Simulation summary

We ran HSE06 on r2SCAN geometries on nickel interstitial at the P-core 30-degree Shockley partial in indium(III) phosphide (F-43m) (Burgers vector 1/6⟨112⟩, line along ⟨110⟩, glide plane (111), core structure: glide set, with its core atoms paired along the line, one defect per 16.7 Å of line) (remark: the same calculation in r2SCAN missed its lab check in Si; includes the potential of a charged line, which depends on the cell) and found that its dislocation binding energy for a Fermi level 0.55 eV above the valence band maximum, positive if attractive is 0.19 eV and its dislocation binding energy for a Fermi level 1.29 eV above the valence band maximum, positive if attractive is 1.47 eV.